[r2SCAN+U] trigonal EuFeO6Te [P-31c, #163]: modulus of the Eu atomic spin moment with SO coupling = 6.00 μB, modulus of the Fe atomic spin moment with SO coupling = 3.99 μB, total ms (with SOC) = 10.98 μB per formula unit
[r2SCAN+U] triclinic C2CoNa2O6 [P-1, #2]: density-of-states mass of conduction electrons = 22 m_e, 300 K effective density of conduction-band states NC = 2.7e+21 per cm³, gap to the next-higher conduction band in the same spin channel = 0.63 eV, hole effective mass mh* = 3.8 m_e, m*_DOS,h = 3.9 m_e, valence-band effective DOS at 300 K = 1.9e+20 per cm³
[r²SCAN] monoclinic CrO8Pa2Zn [C2/m, #12]: hole effective mass at 7° from the normal to the bc plane = 5.7 m_e, effective hole mass along a direction tilted 7° from the c axis = 22 m_e
[HSE06] tetragonal AgHg2InSe4 [I-42m, #121]: calculated band gap = 0.36 eV
[r2SCAN+rVV10] Tl2ThI4Br2 [C2/m]: first-neighbor distance r(Th–Br) = 2.81 angstrom, first-neighbor distance r(Th–I) = 3.07 angstrom, first-neighbor distance r(Tl–Br) = 3.39 angstrom
[r²SCAN] YCu6Al5 [Fddd]: intraband plasma frequency = 3.71 eV, rms Fermi velocity ⟨v_F²⟩^(1/2) = 6.53 ×10⁵ m/s, λ × ρ0 = 24.4 ×10⁻¹⁶ Ω m², ωp,min = 3.52 eV, maximum plasma frequency = 4.06 eV, product of resistivity and electron mean free path along the most favourable axis = 19.5 ×10⁻¹⁶ Ω m²
[r²SCAN] double perovskite IrLiO6Pr2: Weiss constant θ without 4f-electron moments = 18 K
[r²SCAN] tetragonal AlIr4Ta3 [P4/mmm, #123]: real permittivity ε′ at 633 nm = 13, optical dielectric constant (imaginary part, 633 nm) = 15
[r2SCAN+rVV10 shifted to the HSE06 gap] NaTlGa2Cl8 [R-3]: n(E ⊥ c) at 589 nm = 1.80, c-axis refractive index at 589 nm = 1.79
[r²SCAN] Y6As5Se [C2/m]: 44 component of the elastic stiffness tensor in Voigt notation = 71.0 GPa, 55 component of the elastic stiffness tensor in Voigt notation = 70.3 GPa, 66 component of the elastic stiffness tensor in Voigt notation = 57.8 GPa, 15 component of the elastic stiffness tensor in Voigt notation = -17.5 GPa, 25 component of the elastic stiffness tensor in Voigt notation = 18.5 GPa, 35 component of the elastic stiffness tensor in Voigt notation = 0.5 GPa
[r2SCAN+rVV10 shifted to the HSE06 gap] tetragonal GeIn2S [I-42d, #122]: n(E ⊥ c) at 589 nm = 3.94, c-axis refractive index at 589 nm = 4.35
[r²SCAN] tetragonal Ag3AuLa2Zn4 [P-4m2, #115]: orbital-resolved DOS at EF for La 5d (eV⁻¹ per La atom) = 1.84, orbital-resolved DOS at EF for La 4f (eV⁻¹ per La atom) = 0.15, orbital-resolved DOS at EF for Ag 4d (eV⁻¹ per Ag atom) = 0.052, orbital-resolved DOS at EF for Au 5d (eV⁻¹ per Au atom) = 0.072, orbital-resolved DOS at EF for Zn 3d (eV⁻¹ per Zn atom) = 0.009
[r2SCAN+U shifted to the HSE06 gap] tetragonal Br5ClCs2U [I4mm, #107]: refractive index n (λ → ∞) = 1.76, electronic contribution to the dielectric constant = 3.09, n(589 nm) = 1.79, birefringence Δn at long wavelengths = 0.010, birefringence at a wavelength of 589 nm = 0.012, V-number = 28
[r²SCAN] Yb4Mg4Fe3H22 [P-43m]: density of electronic states at εF = 0.16 per eV per atom
[r2SCAN+rVV10] tetragonal BiKMn [P4/nmm, #129]: bandgap pressure coefficient αP = 87.2 meV/GPa, calculated dE_g/d ln V = -2.21 eV, calculated derivative of the smallest direct gap with respect to ln V = -2.26 eV, volume dependence of the magnetic moment, ∂ln m/∂ln V = 0.14, incompressibility K = 25.3 GPa
[r²SCAN] Zr5Co4Pt [P4/mmm]: Zr 4d electron count per atom (filled states) = 3.1, Zr 4d-band center vs. EF (occupied states) = -2.49 eV, Co 3d electron count per atom (filled states) = 7.7, Co 3d-band center vs. EF (occupied states) = -2.51 eV, Pt 5d electron count per atom (filled states) = 8.9, Pt 5d-band center vs. EF (occupied states) = -4.22 eV